Calculated properties

Formula, Symmetry, Case, Functional, Result
LaCuGa, P-62m, "(10-10) slab, 18.2 Å slab", GGA-PBEsol, density of states N(E) averaged over approximately EF ± 0.2 eV 0.678 states/eV per atom
MoRuGe, P-6m2, "(11-20) slab, 6.3 Å slab", r²SCAN, density of states N(E) averaged over approximately EF ± 0.2 eV 0.759 states/eV per atom
Ta2PdAl3, P63/mmc, "(10-10) slab, 13.4 Å slab", HISS, density of states N(E) averaged over approximately EF ± 0.2 eV 0.364 states/eV per atom
Y2Pd6B, R-3m, "(0001) slab, 13.9 Å slab", HSE12s, density of states N(E) averaged over approximately EF ± 0.2 eV 0.419 states/eV per atom
Hf2NiZnN, P4/nmm, "(100) slab, 8.5 Å slab", HSE06, density of states N(E) averaged over approximately EF ± 0.2 eV 0.271 states/eV per atom
CaLaS2, P4/mmm, "(110) surface, 11.5 Å film", r²SCAN, density of states N(E) averaged over approximately EF ± 0.2 eV 0.352 states/eV per atom
Ca2Pd, P-62m, "(10-10) slab, 20.5 Å slab", GGA-PBEsol, density of states N(E) averaged over approximately EF ± 0.2 eV 0.461 states/eV per atom
GdAg2, I4/mmm, "(101) surface, 13.7 Å film", HSE06, density of states N(E) averaged over approximately EF ± 0.2 eV 0.457 states/eV per atom; degree of spin polarisation around EF 3.88 %; largest single-site spin moment (m_max) 7.280 Bohr magnetons